Simulation summary

r2SCAN run on NiB in Cmcm finished: N_3d(EF) of Ni in states/(eV·Ni atom) = 0.33, N_2p(EF) of B in states/(eV·B atom) = 0.16
r2SCAN run on intermetallic Y2ZrAu6 in C2/m finished: N_4d(EF) of Y in states/(eV·Y atom) = 0.54, N_4d(EF) of Zr in states/(eV·Zr atom) = 0.87, N_5d(EF) of Au in states/(eV·Au atom) = 0.050
r2SCAN run on intermetallic CoNi2CuAl4 in R-3m finished: N_3d(EF) of Co in states/(eV·Co atom) = 0.46, N_3d(EF) of Ni in states/(eV·Ni atom) = 0.24, N_3d(EF) of Cu in states/(eV·Cu atom) = 0.053, N_3p(EF) of Al in states/(eV·Al atom) = 0.15
r2SCAN run on intermetallic TaNiAu in Imm2 finished: N_5d(EF) of Ta in states/(eV·Ta atom) = 0.87, N_3d(EF) of Ni in states/(eV·Ni atom) = 0.41, N_5d(EF) of Au in states/(eV·Au atom) = 0.086
r2SCAN+rVV10 run on antiperovskite Nd3PbN finished: N_5d(EF) of Nd in states/(eV·Nd atom) = 0.83, N_6s(EF) of Pb in states/(eV·Pb atom) = 0.023, N_6p(EF) of Pb in states/(eV·Pb atom) = 0.17, N_2p(EF) of N in states/(eV·N atom) = 0.076
r2SCAN run on intermetallic Hf5Ga2Bi in I4/mcm finished: N_5d(EF) of Hf in states/(eV·Hf atom) = 1.13, N_4s(EF) of Ga in states/(eV·Ga atom) = 0.010, N_4p(EF) of Ga in states/(eV·Ga atom) = 0.23, N_6s(EF) of Bi in states/(eV·Bi atom) = 0.011, N_6p(EF) of Bi in states/(eV·Bi atom) = 0.081
r2SCAN run on intermetallic Mn2Co in Pnma finished: N_3d(EF) of Mn in states/(eV·Mn atom) = 0.55, N_3d(EF) of Co in states/(eV·Co atom) = 0.47
r2SCAN run on intermetallic Ca2Pd6Zn9 in P6/mmm finished: N_3d(EF) of Ca in states/(eV·Ca atom) = 0.42, N_4d(EF) of Pd in states/(eV·Pd atom) = 0.13, N_3d(EF) of Zn in states/(eV·Zn atom) = 0.008